Compound, Symmetry, System, Method, Result
MgHf2Zr, Pmm2, -, DFT (PBEsol), a-axis lattice constant 3.094 Å; b-axis lattice constant 15.20 Å; cell length c 5.474 Å
In2GaAs3, I-4m2, -, DFT-LDA, a-axis lattice constant 4.160 Å; cell length c 17.72 Å; ρ_calc 5.676 g/cm3; ⟨d_NN⟩ 2.530 Å; shortest interatomic distance d_min 2.469 Å
LuYO3, P3m1, -, DFT (PBE), a-axis lattice constant 3.618 Å; cell length c 5.834 Å; ρ_calc 7.833 g/cm3; ⟨d_NN⟩ 2.246 Å; average nearest-neighbor distance around Lu (CN = 7) 2.342 Å
GaS, -, "I-on-S substitution in a sheet, substitution level 1/18", DFT (PBE), a-axis lattice constant 3.691 Å; thickness between the outermost atoms 4.958 Å; mean dopant-site bond length (CN = 3) 2.826 Å; change in the in-plane area per atom 2.527 %
IrPt3Si4, Pm, -, r2SCAN meta-GGA, a-axis lattice constant 5.510 Å; b-axis lattice constant 3.591 Å; cell length c 5.985 Å
TiSiO4, I41md, "V substituting for Ti, 25% V", DFT (PBE), a-axis lattice constant 6.212 Å; cell length c 5.758 Å; mean dopant-site bond length (CN = 6) 1.936 Å; per-atom volume change ΔV/V_0 -0.969 %
ordered NaTa0.5Nb0.5O3, R3, "Mg-on-Na substitution (site 2 of 2), substitution level 1/6", DFT (PBE), a-axis lattice constant 5.482 Å; cell length c 13.87 Å; mean dopant-site bond length (CN = 6) 2.221 Å; per-atom volume change ΔV/V_0 -1.930 %
TiNiSi2, P4/mmm, -, DFT (PBE), a-axis lattice constant 3.809 Å; cell length c 3.540 Å